{"formula": "L21 Ni2VGa", "xc": "revTPSS", "spin moment at the Ni site [μB]": 0.00, "spin moment at the V site [μB]": 0.00}
{"formula": "L21 Ni2MnGa", "experiment": "ordered moment = 0.24 μB (L2_1, for Ni, extrapolated to 0 K by fit, polarised neutron scattering), ordered moment = 2.27 μB (for Mn, 230 K, Mn on Mn site)", "xc": "vdW-DF3-opt2", "spin moment at the Ni site [μB]": 0.36, "spin moment at the Mn site [μB]": 3.25}
{"formula": "monoclinic TaNi3", "xc": "RPBE", "spin moment at the Ni site [μB]": 0.00}
{"formula": "Ba3NiTa2O9 (barium nickel tantalate)", "sg": "P-3m1, No. 164", "xc": "r²SCAN", "spin moment at the Ni site [μB]": 1.69}